Computed values

Within r2SCAN+rVV10//rev-vdW-DF2, cyclo[C(CF$_{3}$)CHC(CF$_{3}$)OSiO]* → SiOC(CF$_{3}$)(CHC(CF$_{3}$)(O))* on Ir(111) (remark: the same calculation in rev-vdW-DF2 missed its lab check) is found to have an activation energy from the adsorbed reactant of 0.48 eV.

F on O's site next to Hf on Si's site in α-quartz SiO2 in P3221 (net spin 1 μB at charge 0 and 0 μB at charge -1, in a metastable form at charge -1) was studied in DD-r2SCAN (remark: it has rearranged away from the named sites; one charge is never the lowest (negative U)), where its acceptor ionization energy (-/0) equals 6.41 eV and its (-/0) acceptor level below the conduction band equals 4.17 eV.

one F atom on free-standing graphene with a six-atom hole (one ring) whose 6 rim atoms are replaced by N was studied in r2SCAN+rVV10, where its zero-point-energy correction to the through-sheet barrier measured from the adsorption minimum equals -0.05 eV.

t-KNbO$_{3}$(001) (space group P4mm) between Ni-terminated NiAl(001) electrodes in short circuit (16 cation planes thick, ending in NbO2 below and KO above, CsCl-type NiAl strained to fit the film, abrupt single-domain model, polarized toward the top interface, reached by spontaneous reversal from the opposite polarity) was studied in RPBE on r2SCAN+rVV10 geometries (remark: the same calculation in HSE06 missed its lab check; sensitive to the k-mesh; carriers spilled into the film in r2SCAN+rVV10, so barriers and fields reflect a pinned band edge, not the interface), where its electron injection barrier at the electrode from which the polarization points away equals -0.05 eV, its electron barrier height for polarization directed toward the interface equals -0.16 eV, its hole barrier height for polarization directed away from the interface equals 1.69 eV and its hole Schottky barrier height with polarization pointing toward the interface equals 1.81 eV.

The etch step (*Si)(*SiH)2SiH + Br2(g) → (*SiH)2SiHBr + *SiBr (Br2 breaking the Si-Si back bond) on Si(110), with one H on each top Si atom (1.25 nm² cell) was studied in rev-vdW-DF2//r2SCAN+rVV10 (remark: not checked against measurements), where its E(product) − E(separated reactants) equals -1.49 eV.

A C atom (bonded to 3 H and Al; one of 3 alike) of intact adsorbed AlMe3 on 4H-SiC(0001), with one OH on each top Si atom (coverage 1.02 per nm²) was studied in PBEsol ΔSCF on r2SCAN+rVV10 geometries (remark: not checked against measurements; an idealized termination), where its C 1s binding energy shift relative to C bonded to 3 H and Al in gas-phase trimethylaluminum equals -1.85 eV.

germanium telluride in R3m, #160 (polar rhombohedral structure, in uniaxial strain normal to (11-20), lateral lattice held) was studied in r²SCAN (remark: past the first instability in r2SCAN), where its strain energy at 24% tensile strain equals 266.2 meV/atom, its strain energy at 27% tensile strain equals 313.4 meV/atom and its strain energy at 30% tensile strain equals 359.5 meV/atom.

Within PBEsol on rescaled r2SCAN geometries, cleavage on the (210) plane of NiAl in Pm-3m (cut between atomic planes 0.64 Å apart, with Ni outermost on one side and Al on the other) (remark: not checked against measurements; may be of another magnetic state) is found to have a relaxed work of separation W$_{sep}$ in the 1×1 surface cell (both surfaces combined) of 4.54 J m-2, a rigid W$_{sep}$ (both faces together, unrelaxed) of 4.76 J m-2 and an ideal cleavage strength (rigid separation, estimated at the opening where the r2SCAN stress peaks) of 26.9 GPa.

A N substitutional on O next to a vacant O site in θ-alumina in C2/m, #12 (charge 0, spin 1/2, on the O site with 3 Al at a mean 1.83 Å and the O site with 4 Al at a mean 1.93 Å, about Cs symmetry, nucleus: O with 3 Al at 1.75 to 1.88 Å, 1.75 Å from the atom with the most spin, mean of 2 alike) was studied in r2SCAN on HSE06 geometries (remark: this charge is never the stable one), where its ¹⁷O C$_{Q}$ equals 3.88 MHz and its Voronoi spin population of the atom equals 0.040 electrons.

Within r²SCAN, an O atom (bonded to 1 In and 3 Zn; to 1 In and 4 Zn without the defect; 3.60 Å from the defect) at interstitial H (charge -1; as a hydroxyl; nearest metals Zn at 2.4 Å, Zn at 2.5 Å, Zn at 2.5 Å, Zn at 2.5 Å and In at 3.1 Å) in amorphous oxide of In and Zn in the atomic ratio 1:2 (remark: such values missed their lab check; a learned potential made the glass; it may ionize in a larger cell; metals trap two of the electrons, and in HSE06 such forms are almost never as stable as charge +1; includes a lasting rearrangement of the glass) is found to have a C_Q (e²qQ/h) of ¹⁷O of -2.11 MHz and a quadrupolar asymmetry of 0.50.

magnesium fluoride in P4$_{2}$/mnm, #136 (rutile-type lattice, shear plane (110), shear direction [001], with relaxation of all other stresses) was studied in RPBE, where its shear force per unit deformed area at 21% shear strain equals 8.44 GPa, its shear force per unit deformed area at 23.4% shear strain equals 8.68 GPa, its shear force per unit deformed area at 24.5% shear strain equals 8.66 GPa, its shear force per unit deformed area at 25.4% shear strain equals 8.57 GPa, its shear force per unit deformed area at 26.2% shear strain equals 8.36 GPa and its shear force per unit deformed area at 28% shear strain equals 7.74 GPa.

A Sc substitutional on Hf next to a W substitutional on Hf in HZO in Pc, #7 (polar orthorhombic phase, Hf and Zr in alternate (001) planes, charge 0, spin 1/2, about C1 symmetry, nucleus: O with 1 W at 1.96 Å, 2 Zr at 2.13 to 2.23 Å and 1 Sc at 2.49 Å, 1.96 Å from the atom with the most spin) was studied in PBEsol on HSE06 geometries, where its ¹⁷O Fermi contact term equals 2.29 MHz, its ¹⁷O anisotropic hfi parameter (A∥ − a)/2 equals -3.91 MHz, its ¹⁷O C$_{Q}$ equals -2.21 MHz and its Voronoi spin population of the atom equals 0.027 electrons.

La on Ca's site in CaF2 in Fm-3m (net spin 0 μB at charge +1 and 1 μB at charge 0) was studied in HISS (remark: such values missed their lab check), where its E(q = +1, R$_{eq}$ of q = 0) − E(q = +1, R$_{eq}$ of q = +1) equals 1.67 eV, its electron–phonon coupling strength (Huang–Rhys factor) in charge state +1, from the geometry of charge state 0 equals 41, its effective phonon energy ħΩ in charge state +1, along the +1/0 configuration coordinate equals 36 meV, its effective phonon energy ħΩ in charge state 0, along the +1/0 configuration coordinate equals 36 meV and its emission linewidth at 0 K for hole capture by the 0 charge state equals 0.64 eV.

interstitial O in amorphous In-Ga-Zn oxide (In:Ga:Zn = 1:4:1) (at a site where it rests at charge 0 as a peroxide ion, with O bonded to Ga at 1.90 Å, Zn at 2.00 Å, and O bonded to Ga at 2.00 Å, Ga at 2.18 Å, Fermi level at the conduction band minimum, against ½O2) was studied in r²SCAN (remark: a learned potential made the glass; not checked against measurements, and a related check on crystals missed; one site in one model; a lower form exists), where its formation energy in charge state -2 equals -1.91 eV.

Within r2SCAN+rVV10, a gain peak (mostly the antisymmetric C-H stretch of CH3 bonded to N) in the infrared difference spectrum (after less before, reacting groups only, field normal to the surface, 20 cm-1 line width) of the step SiMe2(NMe2)2 → SiMe2(NMe2)* + NMe2* on adsorbate-free monoclinic HfO$_{2}$($\bar{1}$11) (supercell cross-section 1.3 nm²) (remark: not checked against measurements; the product may have lower forms) is found to have an integrated absorption intensity A gained per cell, as for one IR line of equal height of 16 km/mol.

Within r2SCAN on r2SCAN+rVV10 geometries, 2H-stacked WS$_{2}$ (P63/mmc) in which tin substitutes for 4.17% of the tungsten atoms (impurity density 7.7×10²⁰ cm⁻³) (layered bulk, periodic dopants (q = 0), undoped r2SCAN+rVV10 cell, w/o SOC) (remark: not checked against measurements; its carriers are neither clearly free nor bound) is found to have an energy of the conduction-band valley on the K→H line at 0.25 of its length relative to the CB minimum, undoped host of 0.168 eV and a doped-minus-undoped energy of the conduction valley at 0.25 of the way from K to H relative to the conduction band edge of -0.037 eV.

A surface O atom (bonded to H and 2 La, and to Ta of the adsorbate; donating an H bond to O; 0.1 Å below the adsorbate-free surface's top heavy atom) beside the adsorbed product of the step O-H* + O-Ta(NMe2)4* → (O)2Ta(NMe2)3* + HNMe2 (earlier: Ta(NMe2)5 binds at O-H and loses NMe2 as HNMe2) on hydroxyl-terminated hexagonal La$_{2}$O$_{3}$(0001) with a surface OH density of 10.0 nm⁻² (surface concentration Γ = 0.83 nm⁻²) was studied in HSE06 ΔSCF on r2SCAN+rVV10 geometries (remark: its lab check passed, but had no case like this; one of several forms of this termination; the surface is metastable, as it has a lower form; the substrate's O line converged slowly; the product may have lower forms; a little less sure, as it converged slowly), where its ΔE$_{B}$(O 1s) relative to the substrate line equals 2.68 eV.

Within HSE, a Ni interstitial defect in Al$_{4}$Sb$_{3}$As in P$\bar{4}$3m, #215 (atomically ordered alloy) is found to have a d$_{NN}$(Ni–Al) at q = +1 of 2.73 angstrom and a d$_{NN}$(Ni–As) at q = 0 of 2.44 angstrom.

4H-SiC:V (P63mc, [V] = 1.3×10²¹ cm⁻³, 2.78% of Si sites) (r2SCAN cell dimensions of the dopant-free crystal, periodic neutral dopants, k site 4-fold coordinated by C, local point group m, spin-orbit effects excluded) was studied in r²SCAN (remark: not checked against measurements; another form is close in energy, and other methods may prefer it), where its calculated band center of the third-lowest majority-spin impurity band in the gap above the VBM equals 2.57 eV, its calculated bottom of the third-lowest majority-spin impurity band in the gap (above the valence band edge) equals 2.38 eV, its calculated top of the third-lowest majority-spin impurity band in the gap (above the valence band edge) equals 2.87 eV, its occupation of the third-lowest majority-spin in-gap impurity band equals 0.0 %, its share on V of the third-lowest majority-spin impurity band in the gap equals 53 % and its share on V's neighbors of the third-lowest majority-spin impurity band in the gap equals 10 %.

Cleavage through a sheet of Ru on Ta sites in the (10-10) plane of tantalum nitride in P$\bar{6}$m2, #187 (WC prototype, Ru coverage 2.95 nm⁻², i.e. 1 Ru per 4 primitive in-plane cells, charge-neutral supercell, cut through an interplanar gap of 1.70 Å, one face N-terminated and the other Ta-terminated) was studied in PBEsol on rescaled r2SCAN geometries (remark: not checked against measurements; may be of another magnetic state), where its change in unrelaxed cleavage energy per Ru atom with respect to the pristine crystal equals -2.38 eV, its ideal cleavage strength (rigid separation, estimated at the opening where the r2SCAN stress peaks) equals 51.7 GPa and its estimated change in peak cohesive stress (σ$_{max}$ − σ$_{max}$,pure)/σ$_{max}$,pure at the r2SCAN peak-traction opening equals -17.9 %.

Within LAK on r2SCAN geometries, an O atom (bonded to 2 Ga and 1 Zn; 3.02 Å from the defect) at interstitial H (charge -1; as H on metal; nearest metals In at 1.7 Å, Ga at 1.8 Å, Ga at 2.5 Å, Zn at 3.1 Å and Ga at 3.4 Å) in non-crystalline In–Ga–Zn oxide with [In]:[Ga]:[Zn] = 1:2:1 (remark: such values missed their lab check; a learned potential made the glass; usually not the lowest form at this charge; includes a lasting rearrangement of the glass) is found to have a C_Q (e²qQ/h) of ¹⁷O of 5.07 MHz.

Within r²SCAN, an O atom (bonded to 2 In and 2 Zn; 3.32 Å from the defect) at an O vacancy holding one H (charge +1; as H on metal; the missing O was bonded to 3 In and 1 Zn; nearest metals Zn at 1.9 Å, In at 2.1 Å, In at 2.2 Å, In at 2.8 Å and Zn at 3.0 Å) in non-crystalline In–Ga–Zn oxide with [In]:[Ga]:[Zn] = 5:1:3 (remark: such values missed their lab check; a learned potential made the glass) is found to have a C_Q (e²qQ/h) of ¹⁷O of 2.55 MHz and a quadrupolar asymmetry of 0.30.

A Ga atom (bonded to 4 O; 3.20 Å from the defect) at interstitial H (charge -1; as H on metal; nearest metals Ga at 1.6 Å, Ga at 2.3 Å, Ga at 2.6 Å, Ga at 3.0 Å and Ga at 3.2 Å) in amorphous oxide of Ga and Zn in the atomic ratio 5:1 was studied in r²SCAN (remark: not checked against measurements; a learned potential made the glass; usually not the lowest form at this charge; without the cell's charged background, about 0.2 eV higher per unit of positive charge; with the core hole its sign may differ), where its ΔE$_{B}$(Ga 1s, initial state) with respect to the pristine-film Ga average equals 0.02 eV and its initial-state contribution to the Ga 1s binding energy shift, referenced to the same atom with no defect present equals -0.01 eV.

Si$_{2}$Cl$_{6}$ adsorbed on the clean GaN(10$\bar{1}$0) surface (coverage 1.01 × 10¹⁴ cm⁻², molecular state) was studied in r2SCAN+rVV10 (remark: not checked against measurements; partly dissociated, with a bond stretched by over 18%; at best metastable, as a reacted form is lower in r2SCAN+rVV10), where its E$_{ad}$ (negative values indicate attraction to the surface) equals -2.47 eV.

*CH$_{3}$CH$_{2}$OH → *CH$_{3}$CH$_{2}$O + *H on N(CH$_{3}$)$_{2}$*-precovered Mo(110), 4.5 N(CH$_{3}$)$_{2}$* nm⁻² (cell cross-section 1.12 nm^2) was studied in harmonic transition-state theory on optB88-vdW//rev-vdW-DF2 (remark: the same calculation in rev-vdW-DF2 missed its lab check on clean surfaces' barriers; the layer rearranges into a higher form than its reference, and a lower one may exist; any barrier to entering the layer is left out), where its log10 of the reactive sticking coefficient at 300 °C, neglecting site blocking by the layer equals -1.2.

the gas-phase protolysis NbH3Cp2 + N2H4 → NbH2(NH2NH)Cp2 + H2 was studied in ωB97X-D3(BJ), where its Nb-N bond length in the first product (bond formed by the reaction) equals 2.06 angstrom, its Mayer bond order between the newly bonded Nb and N atoms in the first product equals 0.97, its Hirshfeld charge of Nb in the first product equals 0.55 e, its second-product H–H separation for the newly formed bond equals 0.76 angstrom and its Mayer bond order of the newly formed hydrogen–hydrogen bond in the second product equals 1.00.

A Re substitutional on Nb in niobium nitride in P$\bar{6}$m2, #187 was studied in PBEsol on r2SCAN geometries (remark: not checked against measurements), where its solution energy of Re relative to bulk Re and bulk Nb equals 2.71 eV.

an N vacancy near the interface of SiO2 on Si3N4 (model 2) (0.0 Å into the amorphous Si3N4 from interface 1) was studied in TASK (remark: one site in one model; the glass itself may hold the carrier; its rebonding leaves an atom further out short of a bond; the same calculation in HSE06 missed its lab check), where its (+1/0) charge transition level above the VBM of amorphous Si$_{3}$N$_{4}$ equals 0.90 eV.

Within TASK on r2SCAN geometries, heavily doped Ge (Fd-3m) with V substituting for 1.56% of the host atoms (6.8×10²⁰ cm⁻³) (neutral dopants arranged periodically, fixed undoped r2SCAN cell, without spin-orbit interaction, E$_{c}$ evaluated at L) (remark: not checked against measurements) is found to have an ε$_{v}$ − ε$_{F}$ for the undoped host with a jellium background at matched hole concentration of 0.360 eV.

Within TASK on r2SCAN geometries, Si$_{3}$Ge (space group P-4m2) in which Te replaces 1.04% of the Si atoms (3.8×10²⁰ cm⁻³) (chemically ordered alloy, supercell of neutral dopants, mm2 dopant site with 2 Si and 2 Ge nearest neighbors, lattice constants from undoped r2SCAN, SOC not included) (remark: not checked against measurements; another form is close in energy, and other methods may prefer it) is found to have an energy shift of the top of the valence band on doping, with the cores of the host atoms lined up of -0.047 eV, an unfolded weight at the valence band edge E$_{v}$ of 98 %, a Te contribution to the valence band maximum of 1.1 %, a shift of the conduction band minimum on doping, referenced to the host atomic cores of -0.079 eV, a Bloch spectral weight of the CB edge of 98 % and an atom-projected weight of Te at the conduction band edge E$_{C}$ of 2.8 %.

the gas-phase insertion SiBr4 + SiF2 → SiBr3SiBrF2 was studied in PW6B95-D3(BJ)//ωB97X-D3(BJ), where its enthalpy change of the reaction at 298 K equals -139.0 kJ/mol.

An F atom (bonded to Si of the surface; F-surface Si 1.61 Å) of reacted CF4 (split into CF2 (on N) and 2 × F (on Si)) on β-Si$_{3}$N$_{4}$ (0001) surface without adsorbates (surface concentration Γ = 0.67 nm⁻²) was studied in HSE06 ΔSCF on r2SCAN+rVV10 geometries (remark: its lab check passed, but had no case like this; the surface is metastable, as it has a lower form; other products may be lower), where its F 1s core ionization energy (relative to the vacuum level of the surface with no adsorbate, calibrated using one experimental peak) equals 691.50 eV.